We ran SevenNet-l3i5 (machine-learned potential) on cubic YCu2Er intermetallic (Fm-3m, No. 225) (using the YCu2In cell parameters) and found that its modulus of rigidity (Hill average) is 31.45 GPa, its Hill-averaged Young's modulus is 86.59 GPa, its elastic modulus C11 is 156.7 GPa, its elastic modulus C12 is 97.38 GPa, its elastic modulus C44 is 32.68 GPa and its Poisson's ratio (Hill) is 0.377.
When cubic PbZrO3 (Pm-3m) is calculated with PBEsol, the modulus of rigidity (Hill average) is 82.99 GPa, the Hill-averaged Young's modulus is 214.1 GPa, the elastic modulus C11 is 326.6 GPa, the elastic modulus C12 is 91.54 GPa and the elastic modulus C44 is 65.56 GPa. Experimentally, PbZrO3 (Pm-3m) has a C11 of 180 GPa (cubic perovskite, single crystal, paraelectric phase, just above Tc, slightly clamped, Brillouin light scattering) and a C44 of 71.3 GPa (cubic perovskite, single crystal, paraelectric phase, about 151 K above the antiferroelectric transition, Brillouin light scattering).
We ran PBEsol on tetragonal rubidium magnesium zinc fluoride Rb2MgZnF6 (P4/mmm, No. 123) and found that its modulus of rigidity (Hill average) is 41.85 GPa, its Hill-averaged Young's modulus is 106.2 GPa, its elastic modulus C11 is 128.9 GPa, its elastic modulus C12 is 49.70 GPa and its elastic modulus C13 is 50.39 GPa.
We ran PET-OMat-S (machine-learned potential) on hexagonal NiFe2Co intermetallic (P-6m2, No. 187) and found that its modulus of rigidity (Hill average) is 44.83 GPa, its Hill-averaged Young's modulus is 120.7 GPa, its elastic modulus C11 is 207.1 GPa, its elastic modulus C12 is 140.1 GPa, its elastic modulus C13 is 61.16 GPa and its elastic modulus C33 is 241.2 GPa.